Computed values

The band of the scissor of NH2 bonded to Si (5 modes per cell) at the reacting site before the step N-H* + Hf(NMe2)4 → N-Hf(NMe2)3* + HNMe2 on β-Si3N4(0001) with 6.0 NH2/nm² and 6.0 NH/nm² (1.5 nm² cell) was studied in PBEsol (remark: not checked against measurements), where its infrared intensity (per cell, field normal to the surface) equals 150 km/mol.

Pca2₁ Hf0.5Zr0.5O2 with 6.25% Ga on cation sites, compensated by vacancies on 1.56% of O sites (clamped to the polar phase's (111) plane at +3% biaxial strain, in its own lowest orientation, one quasi-random Hf15Zr15Ga2O63 cell) was studied in HSE06 on r2SCAN+rVV10 geometries (remark: not checked against measurements; the best-oriented polar phase is strongly distorted), where its computed band gap (counting any defect levels) equals 5.17 eV.

the reaction Ru(dmbd)(CO)3* → Ru(CH3C(CH2)C(CH2)CH2)(CO)3* + H* on Ru/Si-terminated CsCl-type RuSi(110) (dmbd: 2,3-dimethylbutadiene) was studied in rev-vdW-DF2 (remark: this method puts whole depositions too far uphill), where its reaction energy (each species adsorbed separately) equals -1.14 eV.

An ordered monolayer of the alkyne C20H38 (Ge-H* + R-C≡CH → Ge-CH=CHR*, R = octadecyl) on H-passivated Ge(100)-2×1 surface with H–Ge–Ge–H dimers (3.13 molecules per nm², 1 per cell) was studied in rev-vdW-DF2 (remark: this kind of calculation missed its lab check), where its monolayer thickness (from the uncoated surface's top atom to the molecules', not counting H) equals 14.4 Å.

The initial uptake of methylsilane with no inhibitor on hydrogen-terminated silicon (100) (2×1, one hydrogen per dimer atom) compared to amorphous SiO2 with 4.1 OH groups per square nanometer (precursor at 10 Pa) was studied in transition-state theory on ωB97M-V//r2SCAN+rVV10 (no better than guessing on published processes) (remark: r2SCAN+rVV10 missed its lab check on sticking probabilities; first steps on ideal surfaces, not a film's selectivity; one patch of a glass that a learned potential made; the slab has a lower form; this approach missed its lab check on selectivity), where its log10 of the uptake rate on H-terminated Si over that on SiO2 (400 °C) equals -4.8, its log10 of the uptake rate on H-terminated Si over that on SiO2 (500 °C) equals -3.9 and its log10 of the uptake rate on H-terminated Si over that on SiO2 (600 °C) equals -3.5.

Hf-doped anatase TiO2 (1 Hf replacing Ti per 8 f.u.) ((001) film at 0% biaxial strain, space group P-42m, the ideal anatase cell's axes a ≤ b) was studied in PBEsol on r2SCAN+rVV10 geometries (remark: not checked against measurements), where its mean Born effective charge of O along a equals -3.19 e, its mean Born effective charge of O along b equals -3.19 e and its mean Born effective charge of O along c equals -2.79 e.

the reaction Ru(EtCp)(dmpd)* → Ru(cyclo[C(CHCH3)CHCHCHCH])(dmpd)* + H* on Ru(0001) (dmpd: 2,4-dimethylpentadienyl) was studied in r2SCAN+rVV10//rev-vdW-DF2 (remark: the same calculation in rev-vdW-DF2 missed its lab check), where its energy of the transition state relative to the gas-phase reactant equals -1.60 eV.

Within harmonic transition-state theory on RPBE//rev-vdW-DF2, the elementary step SiH2OCH3* + * → SiHOCH3* + H* on NbSi2(10-12) with Si termination (remark: the surface itself rearranges) is found to have a log10 of the forward rate constant in s⁻¹ (200 °C) of 9.8, a log10 of the forward rate constant in s⁻¹ (300 °C) of 10.5, a log10 of the forward rate constant in s⁻¹ (400 °C) of 10.9 and a log10 of the backward rate constant in s⁻¹ (300 °C, per site at unit coverages) of 6.7.

A Ga atom (bonded to 5 O; to 4 O without the defect; 2.40 Å from the defect) at interstitial H (charge +1; as a hydroxyl; nearest metals Ga at 2.4 Å, Ga at 2.7 Å, Zn at 2.7 Å, Ga at 2.8 Å and Ga at 3.2 Å) in InGaZnO4 with an amorphous structure was studied in LAK on r2SCAN geometries (remark: such values missed their lab check; a learned potential made the glass; includes a lasting rearrangement of the glass), where its quadrupole coupling C_Q of ⁷¹Ga equals -9.1 MHz.

The vacancy (V_Si) in silicon-I (net spin 1 μB at charge +1 and 0 μB at charge 0) was studied in HISS (remark: the spin is unsure; may be wrong, to judge by measurements; this method missed its lab check), where its transition level above valence band (+1/0) equals 0.52 eV and its transition level below conduction band (+1/0) equals 0.90 eV.

Within rev-vdW-DF2, MoO2Br2 on NH-precovered Mo(110) (10.7 NH/nm²) (1.12 nm² cell) (remark: this method missed its lab check on clean surfaces; the layer rearranges into a higher form than its reference, and a lower one may exist; it may split as it lands) is found to have a change in adsorption energy from the clean surface (positive if weaker) of 2.65 eV.

A vacancy of N in wurtzite AlN in P63mc (charge -1, atom: Al with 3 N at 1.90 to 1.94 Å, 1.9 Å from the defect) was studied in r2SCAN ΔSCF (remark: such values missed their lab check, which had only other elements; the ground state's spin is unsure), where its core-level Al 2p binding-energy shift (relative to the perfect crystal) equals -1.32 eV, its initial-state part of the Al 2p shift (relative to the perfect crystal) equals -0.68 eV and its final-state (screening) part of the Al 2p shift (relative to the perfect crystal) equals -0.64 eV.